Simulation summary

Within LAK on r2SCAN geometries, a Ga atom (with a share of the trapped electrons; neighbours O at 1.86, 1.91 and 1.91 Å; nearest metal Zn at 2.49 Å; 1.87 Å from the defect) at an O vacancy (charge 0; the missing O was bonded to 1 Ga and 2 Zn; nearest metals Zn at 1.7 Å, Ga at 1.9 Å, Zn at 2.5 Å, Zn at 3.3 Å and Ga at 3.8 Å) in low-density a-InGaZnO₄ (ρ = 5.53 g/cm³) (remark: such values missed their lab check; a learned potential made the glass; it may ionize in a larger cell) is found to have a ⁷¹Ga quadrupole coupling constant (C_Q) of -15.5 MHz and a quadrupolar asymmetry of 0.37. a free-standing (112) film of 8 cation layers cut from tetragonal (P42/nmc) HfO2 (indexed on a 3.6 × 3.6 × 5.2 Å cell, with 1 HF taken up on each face per 36 Å² cell) was studied in one-shot HSE06 on r2SCAN+rVV10 orbitals and geometries (remark: not checked against measurements; it may have no barrier to the lower form; sensitive to the arrangement of H; only metastable), where its Δ(E_vac − E_VBM) relative to the bare film (bulk VBM, mean of the two faces) equals 2.48 eV. Within r2SCAN+rVV10, one H2O molecule in organosilicate glass (SiCOH) with CH2 as a quarter of its bridges (modelled as Si32C16O48H32) (at one cell's bottleneck, centred 1.75 Å from the nearest atom of the undisturbed glass, closest contact H to O 1.89 Å, at the transition state) (remark: the glass is a bond-switching model) is found to have a harmonic wavenumber ν̃ of the highest-frequency guest mode in a rigid glass matrix of 3800 cm^-1, a 2nd highest harmonic vibrational wavenumber of the guest in the rigid glass of 3680 cm^-1, a 3rd highest harmonic frequency from the guest-only partial Hessian of 1640 cm^-1, a 4th highest harmonic vibrational wavenumber of the guest in the rigid glass of 520 cm^-1, a 5th highest harmonic vibrational wavenumber of the guest in the rigid glass of 340 cm^-1 and a 6th highest harmonic vibrational wavenumber of the guest in the rigid glass of 250 cm^-1. The band of the Si-H stretch of SiH3 bonded to Ge (2 modes per cell) at the reacting site after the step SiH4(g) → SiH3* + H* (at two bonded surface atoms (bare Ge and bare Ge)) on otherwise hydrogen-terminated Si(110) surface (1.3 nm² cell) was studied in GGA-PBEsol (remark: the product may have lower forms), where its ω_harm (intensity-weighted mean) equals 2136 cm^-1. the reaction CH₃CH(C)NCHC* + O* → CH₃C(C)NCHC* + OH* on the Ni(111) surface was studied in r2SCAN+rVV10//rev-vdW-DF2 (remark: the same calculation in rev-vdW-DF2 missed its lab check), where its E_TS − E_IS, with the reactants adsorbed separately as the initial state equals 0.78 eV. Within HSE06 on r2SCAN+rVV10 geometries, NaCl-type GaN with 25% Mg and 25% Zr substitution on the cation sublattice (stress-free, one quasi-random Ga24Mg12Zr12N48 cell) (remark: not checked against measurements) is found to have a valence-band maximum relative to that of the wurtzite phase, aligned at the anions of -0.10 eV and a conduction band minimum relative to that of the wurtzite phase, anion-aligned of -0.37 eV. An O atom (bonded to 2 O) of intact adsorbed O3 on Cu(111) (clean surface) (coverage 1.14 per nm²) was studied in RPBE ΔSCF on r2SCAN+rVV10 geometries (remark: not checked against measurements; at best metastable, as a reacted form is lower), where its core-level O 1s binding-energy shift (relative to O bonded to 2 O in gaseous O3, after adding the adsorbate-free surface's work function) equals -10.20 eV. Within optB88-vdW//rev-vdW-DF2, Ni(tmeda)Cl₂* + AlCl₂* → Ni(tmeda)Cl* + AlCl₃* on the Al/Ni-terminated NiAl(110) surface (tmeda: tetramethylethylenediamine) (remark: this method puts whole depositions too far uphill) is found to have an energy of reaction with all species adsorbed separately of -1.21 eV.